Simulation summary

Compound & Space group & System & Theory & Remark & Surface formation energy [J m⁻²] \\
\hline
VMoN2 & P63/mmc & (11-20) surface, 5.6 Å film & DFT (LDA) & - & 3.1 \\
ZnMgO$_{2}$ (11$\bar{2}$0) surface & R$\bar{3}$m, no. 166 & 7.5 Å thick film & DFT-PBE & doubtful: it includes the strain energy of another functional's geometry & 1.8 \\
W$_{2}$Ta (001) surface & Fmmm, no. 69 & 6.8 Å thick film & DFT-r2SCAN & doubtful: it includes the strain energy of another functional's geometry & 3.6 \\
TiGe$_{2}$O$_{6}$ (001) surface & C2, no. 5 & 17.6 Å thick film & DFT-PBE & - & 0.4 \\